1. ISF on (111) in a chemically disordered fcc Ag0.5Au0.5 alloy, without segregation: DFT-r2SCAN (remark: this method missed its lab check) fault energy per unit area 26.7 mJ/m²
2. GaSb (space group No. 216), intrinsic stacking fault (ISF) on (111), with 10×10²⁰ free electrons per cm³: HSE06 on r2SCAN geometries (remark: not checked against measurements) planar fault energy 35.7 mJ/m²
3. RuAl (space group No. 221), (110) APB, with a shift of 1/2[1-11], after sliding sideways from the ideal structure: RPBE on r2SCAN geometries (remark: the same calculation in r2SCAN missed its lab check) planar fault energy 557 mJ/m²
4. Si (space group P63/mmc), inclusion of four cubically stacked layers on (0001), both faces together: PBEsol on r2SCAN geometries (remark: not checked against measurements) planar fault energy -107 mJ/m²
5. intrinsic stacking fault (ISF) on the (111) plane of random zincblende GaAs0.25P0.75, without segregation: HSE06 on r2SCAN geometries (remark: the same calculation in r2SCAN missed its lab check) fault energy per unit area 38.7 mJ/m²
6. TiSi2 (space group No. 70), (001)-plane stacking fault, with a shift of 1/4[110], axes b < a < c: PBEsol on r2SCAN geometries (remark: the same calculation in r2SCAN missed its lab check) planar fault energy 183 mJ/m²
7. BN (space group No. 216), coherent twin boundary with (111) as the twin plane, a rotation twin, with 2×10²⁰ free electrons per cm³: LDA on r2SCAN geometries (remark: not checked against measurements) planar fault energy 91.0 mJ/m²
8. Sc (space group P63/mmc), extrinsic stacking fault on (0001): LDA on r2SCAN geometries (remark: not checked against measurements) planar fault energy 235 mJ/m²
9. GaP (space group No. 216), coherent twin boundary with (111) as the twin plane, a rotation twin, under 2% compressive biaxial strain in the plane: LDA on r2SCAN geometries (remark: not checked against measurements) planar fault energy 7.3 mJ/m²
10. MoSi2 (space group No. 139), (110)-plane stacking fault, with a shift of 1/4[1-11], under 3% compressive strain along the plane's normal, counting the work against that constant stress: PBEsol on r2SCAN geometries (remark: the same calculation in r2SCAN missed its lab check) planar fault energy 164 mJ/m²
11. Pt (space group No. 225), extrinsic stacking fault (ESF) on (111): LDA on r2SCAN geometries (remark: not checked against measurements) planar fault energy 335 mJ/m²
12. InN (space group No. 186), I1 stacking fault on (0001), under 3% compressive strain along the plane's normal, counting the work against that constant stress: HSE06 on r2SCAN geometries (remark: not checked against measurements) planar fault energy 69.9 mJ/m²